Calculated properties

Compound & Symmetry & Case & Method & Remark & Result & expt. \\
\hline
C$_7$H$_3$F$_2$N & P2$_1$/m & under an applied pressure of 6 GPa & r2SCAN+D3(BJ) & doubtful & m$_h$* (harmonic average over directions) 1.976 m0 & - \\
C$_{20}$H$_{10}$N$_4$O$_2$ & P$\bar{1}$ & under an applied pressure of 4 GPa & r2SCAN+D3(BJ) & - & m$_h$* (harmonic average over directions) 2.335 m0 & - \\
PtS$_4$Zr & P2/m & +1% [001] uniaxial strain & TASK & doubtful & m$_h$* (harmonic average over directions) 0.964 m0 & - \\
Al$_2$AsIn$_4$P$_5$ & P3m1 & (0001) biaxial strain, ε = -1.6% & DFT (PBEsol) & - & m$_h$* (harmonic average over directions) 0.216 m0; E(ε) − E(0) 5.712 meV atom⁻¹; mean biaxial stress (tension positive) -2.416 GPa & - \\
Ca2OPo & P4/nmm & - & DFT (r2SCAN) & doubtful & m$_h$* (harmonic average over directions) 0.642 m0 & - \\
half-Heusler GePtTi & - & - & DFT (PBEsol) & - & m$_h$* (harmonic average over directions) 0.646 m0 & - \\
BaSrCa2Sb2O & I4mm & - & DFT (PBEsol) & - & m$_h$* (harmonic average over directions) 0.185 m0 & - \\
LiAgB2S4 & I-4 & +3.38% shear strain between [110] and [001] & hybrid DFT (HSE06) & doubtful & m$_h$* (harmonic average over directions) 1.024 m0 & - \\
HgPb$_5$S$_6$ & C2/m & (001) biaxial strain, ε = -1.6% & hybrid DFT (HSE06) & doubtful & m$_h$* (harmonic average over directions) 0.237 m0 & - \\
Br$_2$C$_4$F$_6$Te & C2/c & under an applied pressure of 6 GPa & rVV10 & - & m$_h$* (harmonic average over directions) 1.604 m0 & - \\
Cd$_6$MgS$_6$Se$_2$Zn & Fmm2 & (010) biaxial strain, ε = +3.6% & DFT (r2SCAN) & - & m$_h$* (harmonic average over directions) 0.401 m0; E(ε) − E(0) 17.91 meV atom⁻¹; mean biaxial stress (tension positive) 3.315 GPa & - \\
PbSe$_6$Sr$_5$ & P$\bar{3}$1m & - & DFT (r2SCAN) & - & m$_h$* (harmonic average over directions) 0.601 m0; G$_{VRH}$ 26.57 GPa; aggregate Young's modulus Y (VRH) 66.58 GPa; elastic stiffness constant C$_{11}$ 74.02 GPa; elastic stiffness constant C$_{12}$ 31.54 GPa & - \\
B-O$_5$Ta$_2$ & C2/c & +2% (100) biaxial strain, out-of-plane dimension fixed & DFT (r2SCAN) & - & m$_h$* (harmonic average over directions) 4.167 m0; E(ε) − E(0) 9.320 meV atom⁻¹; mean biaxial stress (tension positive) 6.404 GPa & - \\
Al$_3$Ga$_5$S$_3$Se$_5$ & P3m1 & - & r2SCAN+D3(BJ) & - & m$_h$* (harmonic average over directions) 0.584 m0 & - \\
SSeTi & I2$_1$2$_1$2$_1$ & under uniaxial strain of +2% in the [010] direction, other dimensions fixed & DFT (PBEsol) & - & m$_h$* (harmonic average over directions) 0.804 m0; E(ε) − E(0) 0.237 meV atom⁻¹; uniaxial stress (tension positive) 0.357 GPa & - \\
Cs3CrO8 & I-42m & - & DFT (PBEsol) & - & m$_h$* (harmonic average over directions) 6.803 m0; maximum local spin moment 1.099 Bohr magnetons; E$_{MAE}$ (easy axis > 0) 0.002 meV atom⁻¹; K$_u$ 0.022 MJ/m³; orbital moment of the most magnetic element -0.032 Bohr magnetons & - \\
Ge$_3$N$_8$Si$_3$ & R3 & +1.5% [0001] uniaxial strain & DFT (PBEsol) & doubtful & m$_h$* (harmonic average over directions) 1.321 m0 & - \\
ZnTe & P6422 & at 8 GPa & DFT (PBEsol) & - & m$_h$* (harmonic average over directions) 0.247 m0 & ZnTe (zincblende, F-43m) at ambient pressure: hole mass = 0.65 m_e \\
NO$_2$ & P$\bar{1}$ & under an applied pressure of 6 GPa & HSE06+D3 & doubtful & m$_h$* (harmonic average over directions) 1.284 m0 & - \\
Sr2ZrHfO6 & Fm-3m & on the lattice of Sr2ZrTiO6 & r2SCAN+rVV10 & - & m$_h$* (harmonic average over directions) 1.177 m0 & - \\
At$_2$Ca & P$\bar{3}$m1 & (0001) biaxial strain, ε = +3% & DFT (PBEsol) & - & m$_h$* (harmonic average over directions) 0.568 m0 & - \\
orthorhombic BaO$_3$Ti & - & - & DFT (LDA) & - & m$_h$* (harmonic average over directions) 1.392 m0 & - \\
AlBiSeTe$_3$Zn & P1 & - & DFT (PBEsol) & doubtful & m$_h$* (harmonic average over directions) 0.339 m0 & - \\
ordered Bi2S0.5Se0.5Te2 & Cm, #8 & - & DFT (LDA) & - & m$_h$* (harmonic average over directions) 0.291 m0 & - \\